Simulation summary

According to r2SCAN+U, Na3Mn2O5 (No. 2) (remark: the magnetic order is undecided) has a maximum on-site magnetic moment of 3.41 Bohr magnetons, a saturation magnetic polarisation J_s of 0.79 T and a lowest energy among non-FM spin configurations, referenced to FM of 0.0 meV per magnetic atom.
According to r2SCAN+rVV10, CaMnSb2 (Pnma) has a maximum on-site magnetic moment of 4.08 Bohr magnetons, a saturation magnetic polarisation J_s of 0.00 T, a magnitude of the spin polarization at the Fermi level of 0.0 % and a lowest energy among non-FM spin configurations, referenced to FM of -332 meV per magnetic atom.
According to r2SCAN+U, Mn3O4 (trimanganese tetraoxide) (No. 121) has a maximum on-site magnetic moment of 3.93 Bohr magnetons, a saturation magnetic polarisation J_s of 0.38 T and a lowest energy among non-FM spin configurations, referenced to FM of -62.1 meV per magnetic atom. Experiment gives Mn3O4 (body-centred tetragonal, I41/amd) a saturation magnetisation of 0.274 T (0 K). Experiment gives Mn3O4 (hausmannite, I41/amd) an ordered moment of 3.25 μB (for Mn, 4.7 K, octahedral B' site).
At the DFT-PBEsol level, ZnMn4S8 (No. 216) shows a maximum on-site magnetic moment of 1.24 Bohr magnetons, a saturation magnetic polarisation J_s of 0.00 T and a lowest energy among non-FM spin configurations, referenced to FM of -16 meV per magnetic atom.
At the DFT-PBE level, CaLaRu4 (No. 216) shows a maximum on-site magnetic moment of 0.34 Bohr magnetons, a saturation magnetic polarisation J_s of 0.14 T, a magnitude of the spin polarization at the Fermi level of 51 % and a lowest energy among non-FM spin configurations, referenced to FM of 5 meV per magnetic atom.
According to DFT-r2SCAN, LaEuOF3 (No. 129) (remark: the magnetic order is undecided) has a maximum on-site magnetic moment of 6.78 Bohr magnetons, a saturation magnetic polarisation J_s of 0.84 T and a lowest energy among non-FM spin configurations, referenced to FM of 0.0 meV per magnetic atom.
According to r2SCAN+rVV10, PdRuF7 (No. 74) has a maximum on-site magnetic moment of 1.46 Bohr magnetons, a saturation magnetic polarisation J_s of 0.09 T, a magnitude of the spin polarization at the Fermi level of 100 % and a lowest energy among non-FM spin configurations, referenced to FM of -73 meV per magnetic atom.
According to r2SCAN+U, HgAlCrF5 (No. 15) has a maximum on-site magnetic moment of 3.00 Bohr magnetons, a saturation magnetic polarisation J_s of 0.00 T and a lowest energy among non-FM spin configurations, referenced to FM of -10.9 meV per magnetic atom.
According to DFT-r2SCAN, PbCu2Mn2Fe2S7 (C2) has a maximum on-site magnetic moment of 4.03 Bohr magnetons, a saturation magnetic polarisation J_s of 0.00 T and a lowest energy among non-FM spin configurations, referenced to FM of -288 meV per magnetic atom.
According to r2SCAN+rVV10, NiGa2Se4 (P-3m1) has a maximum on-site magnetic moment of 1.32 Bohr magnetons, a saturation magnetic polarisation J_s of 0.00 T and a lowest energy among non-FM spin configurations, referenced to FM of -61 meV per magnetic atom.
At the r2SCAN+U level, Na2CuFeO4 (P42/m) shows a maximum on-site magnetic moment of 3.66 Bohr magnetons, a saturation magnetic polarisation J_s of 0.00 T and a lowest energy among non-FM spin configurations, referenced to FM of -33 meV per magnetic atom.
According to r2SCAN+U, Sr3YCrTc3O12 (P1) has a maximum on-site magnetic moment of 2.33 Bohr magnetons, a saturation magnetic polarisation J_s of 0.00 T and a lowest energy among non-FM spin configurations, referenced to FM of -199 meV per magnetic atom.
According to DFT-r2SCAN, Fe2RhPd (No. 139) has a maximum on-site magnetic moment of 3.37 Bohr magnetons, a saturation magnetic polarisation J_s of 1.67 T, a magnitude of the spin polarization at the Fermi level of 72 % and a lowest energy among non-FM spin configurations, referenced to FM of 21 meV per magnetic atom.
According to DFT-r2SCAN, ZrMnFe4 (No. 216) has a maximum on-site magnetic moment of 3.71 Bohr magnetons, a saturation magnetic polarisation J_s of 1.70 T, a magnitude of the spin polarization at the Fermi level of 60 % and a lowest energy among non-FM spin configurations, referenced to FM of 130.1 meV per magnetic atom.
At the DFT-r2SCAN level, LaCo3B2 (No. 191) shows a maximum on-site magnetic moment of 0.72 Bohr magnetons, a saturation magnetic polarisation J_s of 0.07 T, a magnitude of the spin polarization at the Fermi level of 8 % and a lowest energy among non-FM spin configurations, referenced to FM of -17 meV per magnetic atom.
According to r2SCAN+U, Fe3Al2Si3O12 (No. 9) (remark: the magnetic order is undecided) has a maximum on-site magnetic moment of 3.56 Bohr magnetons, a saturation magnetic polarisation J_s of 0.00 T and a lowest energy among non-FM spin configurations, referenced to FM of -2 meV per magnetic atom.
According to r2SCAN+rVV10, NbNi7Te3 (No. 63) (remark: the magnetic order is undecided) has a maximum on-site magnetic moment of 0.55 Bohr magnetons, a saturation magnetic polarisation J_s of 0.06 T and a magnitude of the spin polarization at the Fermi level of 7 %.
According to DFT-r2SCAN, CuMg3Ni3O8 (P-1) (remark: the magnetic order is undecided) has a maximum on-site magnetic moment of 1.65 Bohr magnetons, a saturation magnetic polarisation J_s of 0.24 T, a magnitude of the spin polarization at the Fermi level of 70 % and a lowest energy among non-FM spin configurations, referenced to FM of 1 meV per magnetic atom.
At the DFT-PBE level, Ti3CoB2 (Amm2) shows a maximum on-site magnetic moment of 0.50 Bohr magnetons, a saturation magnetic polarisation J_s of 0.05 T, a magnitude of the spin polarization at the Fermi level of 2 % and a lowest energy among non-FM spin configurations, referenced to FM of 1 meV per magnetic atom.
According to DFT-r2SCAN, GdNb2Mo2H4 (No. 139) has a maximum on-site magnetic moment of 6.87 Bohr magnetons, a saturation magnetic polarisation J_s of 0.77 T, a magnitude of the spin polarization at the Fermi level of 13 % and a lowest energy among non-FM spin configurations, referenced to FM of 0.3 meV per magnetic atom.
At the r2SCAN+U+rVV10 level, FeAl2I8 (No. 12) shows a maximum on-site magnetic moment of 3.66 Bohr magnetons, a saturation magnetic polarisation J_s of 0.00 T and a lowest energy among non-FM spin configurations, referenced to FM of -1 meV per magnetic atom.
According to DFT-r2SCAN, Ca2LuRuO6 (No. 86) has a maximum on-site magnetic moment of 1.58 Bohr magnetons, a saturation magnetic polarisation J_s of 0.00 T and a lowest energy among non-FM spin configurations, referenced to FM of -36 meV per magnetic atom.
At the DFT-r2SCAN level, AmIn (No. 123) shows a maximum on-site magnetic moment of 6.70 Bohr magnetons, a saturation magnetic polarisation J_s of 0.00 T, a magnitude of the spin polarization at the Fermi level of 0.0 % and a lowest energy among non-FM spin configurations, referenced to FM of -18 meV per magnetic atom.
At the r2SCAN+U level, Mn9O8F2 (No. 38) shows a maximum on-site magnetic moment of 4.08 Bohr magnetons, a saturation magnetic polarisation J_s of 0.23 T and a lowest energy among non-FM spin configurations, referenced to FM of -118 meV per magnetic atom.
According to r2SCAN+rVV10, CuFe2O4 (copper ferrite) (No. 15) has a maximum on-site magnetic moment of 3.76 Bohr magnetons, a saturation magnetic polarisation J_s of 0.16 T and a lowest energy among non-FM spin configurations, referenced to FM of -219 meV per magnetic atom. Experiment gives CuFe2O4 (tetragonal spinel, I41/amd) a saturation magnetisation of 0.17 T (298 K, slow cooled).
At the DFT-r2SCAN level, NiGaV3Se8 (No. 160) (remark: the magnetic order is undecided) shows a maximum on-site magnetic moment of 1.54 Bohr magnetons, a saturation magnetic polarisation J_s of 0.00 T and a lowest energy among non-FM spin configurations, referenced to FM of -2 meV per magnetic atom.
At the r2SCAN+U level, VF3 (vanadium(III) fluoride) (No. 227) shows a maximum on-site magnetic moment of 1.54 Bohr magnetons, a saturation magnetic polarisation J_s of 0.33 T and a lowest energy among non-FM spin configurations, referenced to FM of 8 meV per magnetic atom.
According to r2SCAN+rVV10, NaCrBr3 (C2/c) has a maximum on-site magnetic moment of 3.55 Bohr magnetons, a saturation magnetic polarisation J_s of 0.00 T and a lowest energy among non-FM spin configurations, referenced to FM of -7 meV per magnetic atom.
According to DFT-PBEsol, Sr2CuF6 (No. 64) (remark: the magnetic order is undecided) has a maximum on-site magnetic moment of 0.70 Bohr magnetons, a saturation magnetic polarisation J_s of 0.09 T and a lowest energy among non-FM spin configurations, referenced to FM of 0.0 meV per magnetic atom.
At the DFT-r2SCAN level, Cr3V2S6Cl2 (P-3m1) (remark: the magnetic order is undecided) shows a maximum on-site magnetic moment of 2.68 Bohr magnetons, a saturation magnetic polarisation J_s of 0.00 T and a lowest energy among non-FM spin configurations, referenced to FM of -10 meV per magnetic atom.
At the DFT-r2SCAN level, MnAuTe2 (I-42d) shows a maximum on-site magnetic moment of 4.19 Bohr magnetons, a saturation magnetic polarisation J_s of 0.39 T, a magnitude of the spin polarization at the Fermi level of 100 % and a lowest energy among non-FM spin configurations, referenced to FM of 83 meV per magnetic atom.
At the DFT-r2SCAN level, Yb5Ge3 (No. 193) (remark: the magnetic order is undecided) shows a maximum on-site magnetic moment of 0.34 Bohr magnetons, a saturation magnetic polarisation J_s of 0.10 T, a magnitude of the spin polarization at the Fermi level of 94 % and a lowest energy among non-FM spin configurations, referenced to FM of -1 meV per magnetic atom.